Calculated properties

Calculations on CH₃CH₂I* → C₂H₅* + I* on acac-precovered Rh(111) (1.9 acac/nm²) (1.57 nm² cell, acac: acetylacetonate) with rev-vdW-DF2 yield a TS C···I distance (bond cleavage) of 2.71 Å, an abs(ν_imag) at the TS, rigid slab of 278 1/cm, a net charge on the adsorbate at the saddle point (Bader partitioning) of 0.09 e and a zero-point vibrational energy correction to the forward reaction barrier of -0.08 eV.